1. (112) symmetric tilt grain boundary about the [1-10] axis in θ-CuAl2, with Mg replacing Al, with 1.21 solute atoms per square nanometre: r²SCAN (remark: may include another fault beside the boundary; a lower structure may exist) shortest Mg-Cu distance 2.64 Å, shortest Mg-Al distance 2.77 Å, expansion normal to the boundary, relative to the clean one 0.01 Å